Calculated properties

* rock-salt MgSe in Fm-3m, (210) surface, ending in half a plane of MgSe over MgSe, from the bulk band edges: HSE06 hybrid DFT E_vac − E_VBM 5.73 eV